DFT (r2SCAN) gives NiRh₂S₄ [Imma] an ε2 at 3 eV excluding the intraband (Drude) term of 14 and an ε2 at 5 eV excluding the intraband (Drude) term of 5.6.
hybrid DFT (HSE06) gives CaCo₂Si₂ [I4/mmm] a calculated band gap Eg of 0.00 eV.